Calculated properties

compound & symmetry & method & D_calc [g/cm^3] & formation energy with respect to competing phases [meV/atom] \\
\hline
CaCu2Te2 & R-3m, No. 166 & optB86b-vdW & 5.86 & 94 \\